Calculated properties

freestanding Hf₀.₅Zr₀.₅O₂ membrane with (111) faces and 5 cation layers, derived from the monoclinic P21/c polymorph, Hf and Zr in alternate planes, with 1 × (O replaced by 2 Cl) on each face per 49 Å² cell by LDA on r2SCAN+rVV10 geometries (remark: not checked against measurements) => surface energy (mean of both faces, relative to the crystal and free HCl and H2O at 0 K) 1.00 J/m², energy relative to the bulk monoclinic (P21/c) phase and free HCl and H2O at 0 K 306.5 meV per cation, energy change from the bare film (per O replaced by 2 Cl, taking up HCl and giving off H2O, negative if favorable) -1.761 eV, magnitude of the difference between its faces' vacuum levels 0.01 eV
freestanding (001)-oriented ZrO₂ thin film 4 cation layers thick, cut from the ferroelectric orthorhombic Pca2_1 phase, polar axis c, with 1 × (OH⁻ added on the positive face and H⁺ added on the negative face) per 27 Å² cell by HSE06 on r2SCAN+rVV10 geometries (remark: not checked against measurements) => surface energy (mean of both faces, relative to the crystal and free H2O at 0 K) 1.16 J/m², energy relative to the bulk monoclinic (P21/c) phase and free H2O at 0 K 544.3 meV per cation, energy of the crystal that it was cut from relative to the bulk monoclinic (P21/c) phase 62.7 meV per cation